Benchmark for YOsB2 (Pnma)

Band gap: calculated: r2SCAN 0.00 eV; PBE 0.00 eV | lab: 0 eV (B2LuRu type, a metal, no gap)